First-principles data

crystal; system; method; remark; log10 of the uptake rate on TiN(100) over that on SiO₂ at 150 °C; log10 of the uptake rate on TiN(100) over that on SiO₂ at 250 °C; log10 of the uptake rate on TiN(100) over that on SiO₂ at 350 °C
uncovered TiN(100) compared with amorphous SiO₂ having an OH density of 4.1 nm⁻²; "initial uptake of tricarbonyl(1,3-cyclohexadiene)ruthenium after the inhibitor butylphosphonic acid (100 Pa; a full layer wherever it stays), p_precursor = 10 Pa"; transition-state theory on optB88-vdW//r2SCAN+rVV10 (no better than guessing on published processes); "r2SCAN+rVV10 missed its lab check on sticking probabilities; first steps on ideal surfaces, not a film's selectivity; one patch of a glass that a learned potential made; the slab has a lower form; this approach missed its lab check on selectivity; uptake on SiO2 is rough; uptake on TiN(100) may be too low"; -84.2; -68.6; -58.0